Computed values

Crystal & Symmetry & Case & Method & Remark & Result \\
\hline
rutile SnO2 & P42/mnm & Rh on Sn's site, net spin 2 μB at charge +1 and 1 μB at charge 0 & r2SCAN & such values missed their lab check & relaxation energy (charge +1, from the geometry of charge 0) 0.55 eV; Huang Rhys factor (charge +1, from the geometry of charge 0) 10; effective phonon energy (charge +1, along the +1/0 configuration coordinate) 42 meV; relaxation energy (charge 0, from the geometry of charge +1) 0.57 eV; Huang Rhys factor (charge 0, from the geometry of charge +1) 10; effective phonon energy (charge 0, along the +1/0 configuration coordinate) 43 meV \\
tetragonal strontium titanate & I4/mcm & W-for-Ti substitution (WTi), net spin moment: 0 μB for charge +2, 1 μB for charge +1 & DD-r2SCAN & depends on the cell's size; may include a distortion of the host itself; from an extrapolated curve; such values missed their lab check & relaxation energy (charge +1, from the geometry of charge +2) 0.57 eV; Huang Rhys factor (charge +1, from the geometry of charge +2) 13 \\